Simulation summary

an O vacancy with 2 neighboring O replaced by 2 N, near the a-SiO2/a-InGaZnO4 interface (0.7 Å into the amorphous InGaZnO4 from interface 2) was studied in HSE06 hybrid DFT (remark: one site in one model; its depth differs with its charge; this method missed its lab check), where its isotropic N-14 hyperfine coupling of the atom with the most spin (charge state +2) equals 32.3 MHz. Within HSE06 hybrid DFT, a defect pair of O-site C and Hf-site W in baddeleyite-type HfO2 (charge +1, spin 1/2, on the O site with 4 Hf at a mean 2.20 Å, about C1 symmetry, nucleus: Hf with 6 O at 2.02 to 2.29 Å and 1 C at 2.33 Å, 2.33 Å from the atom with the most spin) (remark: hardly checked against measurements for such a metal; this charge is never the stable one; the isotropic part lacks core polarization) is found to have an isotropic ¹⁷⁷Hf hyperfine coupling a of 21.1 MHz and an axial ¹⁷⁷Hf hyperfine coupling b (A∥ = a + 2b) of 3.47 MHz. a 2-atom W cluster on 4H-SiC(0001), with one H on each top Si atom (lowest form found, including any reaction with the surface) was studied in DFT (PBEsol) (remark: the same calculation in r2SCAN+rVV10 missed its lab check; it reacts with the surface, and a lower structure may well be missing), where its binding energy per atom against isolated adatoms (positive if bound) equals 1.35 eV. The reaction Si-Si + HBr → Si-Br + H-Si of one molecule with one Si-Si bond in hydrogenated amorphous SiC with 42 atomic percent hydrogen (simulated as Si40C44H60) (at one 2.39 Å bond picked as typical, with the attacked Si bonded to 1 H, 2 C and 1 Si, and the leaving Si to 2 C and 2 Si at angles of 95°, 115° and 130° to the bond) was studied in r2SCAN+rVV10 (remark: not checked against measurements; the glass is a bond-switching model), where its energy of the molecule beside the bond before it reacts (relative to the free gas and the empty glass) equals 0.54 eV.